Compound	System	Functional	Remark	Result
conversion of CH3C(O)OOH and SiH(GeH3)2(SiH3) to CH3COOH and Si(OH)(GeH3)2(SiH3) in an aqueous medium	undissociated molecules at 1 mol/L in pure water, no explicit solvent	r2SCAN-D4/SMD//B3LYP-D4	checked against only a few measurements	free-energy change ΔG from reactants to products at 25 °C -385.1 kJ/mol
aqueous conversion of H3PO4 and In(OH)2(NH2)(H2O) into NH3 and P(O)(OH)2(OIn(OH)2(H2O))	undissociated molecules at 1 mol/L in pure water, no explicit solvent	r2SCAN-D4/SMD//B3LYP-D4	checked against only a few measurements	free-energy change ΔG from reactants to products at 25 °C -11.1 kJ/mol
conversion of H2O and Si(OH)3(NHSiF3) to Si(OH)3(NH2) and SiF3(OH) in an aqueous medium	undissociated molecules at 1 mol/L in pure water, no explicit solvent	LC-ωPBE-D3(BJ)/SMD//B3LYP-D4	checked against only a few measurements	free-energy change ΔG from reactants to products at 25 °C -28.2 kJ/mol
HF + Y(OH)2(OYF2(H2O))(H2O) = YF3(H2O) + Y(OH)3(H2O) (aqueous, left to right)	undissociated molecules at 1 mol/L in pure water, no explicit solvent	DLPNO-CCSD(T)/CBS//B3LYP-D4 plus ωB97M-V/SMD solvation	checked against only a few measurements; the continuum hydrates HF too weakly	free-energy change ΔG from reactants to products at 25 °C -33.4 kJ/mol
conversion of HF and Si(OH)2(GeH3)2 to SiF(OH)2(GeH3) and GeH4 in an aqueous medium	undissociated molecules at 1 mol/L in pure water, no explicit solvent	LC-ωPBE-D3(BJ)/SMD//B3LYP-D4	checked against only a few measurements; the continuum hydrates HF too weakly	free-energy change ΔG from reactants to products at 25 °C -135.7 kJ/mol
the aqueous reaction HF + Si(OH)3(OAl(OH)2(H2O)) → Si(OH)4 + AlF(OH)2(H2O)	undissociated molecules at 1 mol/L in pure water, no explicit solvent	ωB97M-V/SMD//B3LYP-D4	checked against only a few measurements; the continuum hydrates HF too weakly	free-energy change ΔG from reactants to products at 25 °C -40.3 kJ/mol; ΔE_rxn (electronic) -26.8 kJ/mol
the aqueous reaction H3PO4 + H6O9Si3 (SMILES O[Si]1(O)O[Si](O)(O)O[Si](O)(O)O1) → Si(OH)2(OP(O)(OH)2)(OSi(OH)2(OSi(OH)3))	undissociated molecules at 1 mol/L in pure water, no explicit solvent	r2SCAN-D4/SMD//B3LYP-D4	checked against only a few measurements	free-energy change ΔG from reactants to products at 25 °C -1.2 kJ/mol
the aqueous reaction HCl + SiH2(SiH3)2 → SiH2Cl(SiH3) + SiH4	undissociated molecules at 1 mol/L in pure water, no explicit solvent	PBE0-D3(BJ)/SMD//B3LYP-D4	checked against only a few measurements	free-energy change ΔG from reactants to products at 25 °C -67.8 kJ/mol
conversion of HF and SiH(GeH3)(SiH3)2 to SiHF(SiH3)2 and GeH4 in an aqueous medium	undissociated molecules at 1 mol/L in pure water, no explicit solvent	r2SCAN-D4/SMD//B3LYP-D4	checked against only a few measurements; the continuum hydrates HF too weakly	free-energy change ΔG from reactants to products at 25 °C -73.2 kJ/mol
HCl + Ga(OH)2(NHGa(OH)2(H2O))(H2O) = Ga(OH)2(NH2)(H2O) + GaCl(OH)2(H2O) (aqueous, left to right)	undissociated molecules at 1 mol/L in pure water, no explicit solvent	PBE0-D3(BJ)/SMD//B3LYP-D4	checked against only a few measurements	free-energy change ΔG from reactants to products at 25 °C -74.9 kJ/mol
the aqueous reaction H2O2 + Ge(OH)3(NH2) → NH3 + Ge(OH)3(OOH)	undissociated molecules at 1 mol/L in pure water, no explicit solvent	LC-ωPBE-D3(BJ)/SMD//B3LYP-D4	checked against only a few measurements	free-energy change ΔG from reactants to products at 25 °C 3.4 kJ/mol
the aqueous reaction H3PO4 + In(OH)2(OInF(OH)(H2O))(H2O) → P(O)(OH)2(OInF(OH)(H2O)) + In(OH)3(H2O)	undissociated molecules at 1 mol/L in pure water, no explicit solvent	ωB97M-V/SMD//B3LYP-D4	checked against only a few measurements	free-energy change ΔG from reactants to products at 25 °C -7.0 kJ/mol; ΔE_rxn (electronic) 5.0 kJ/mol
aqueous reaction HF + H15FSi10 (SMILES F[Si]12[SiH2][SiH]3[SiH2][SiH]([SiH2][SiH]([SiH2]3)[SiH2]1)[SiH2]2) → H16F2Si10 (SMILES F[Si]1(F)[SiH2][SiH]2[SiH2][SiH]([SiH3])[SiH2][SiH]([SiH2]2)[SiH2]1)	undissociated molecules at 1 mol/L in pure water, no explicit solvent	r2SCAN-D4/SMD//B3LYP-D4	checked against only a few measurements; the continuum hydrates HF too weakly	free-energy change ΔG from reactants to products at 25 °C -85.0 kJ/mol
aqueous reaction H2O + H10OSi5 (SMILES O[SiH]1[SiH2][SiH2][SiH2][SiH2]1) → SiH(OH)2(SiH2SiH2SiH2SiH3)	undissociated molecules at 1 mol/L in pure water, no explicit solvent	DLPNO-CCSD(T)/CBS//B3LYP-D4 plus ωB97M-V/SMD solvation	checked against only a few measurements	free-energy change ΔG from reactants to products at 25 °C -82.4 kJ/mol
the aqueous reaction SiF4 + NH3 → HF + SiF3(NH2)	undissociated molecules at 1 mol/L in pure water, no explicit solvent	DLPNO-CCSD(T)/CBS//B3LYP-D4 plus ωB97M-V/SMD solvation	checked against only a few measurements; the continuum hydrates HF too weakly	free-energy change ΔG from reactants to products at 25 °C 47.5 kJ/mol
conversion of H2O2 and SiH(OSiH3)3 to Si(OOH)(OSiH3)3 and H2 in an aqueous medium	undissociated molecules at 1 mol/L in pure water, no explicit solvent	DLPNO-CCSD(T)/CBS//B3LYP-D4 plus ωB97M-V/SMD solvation	checked against only a few measurements	free-energy change ΔG from reactants to products at 25 °C -61.0 kJ/mol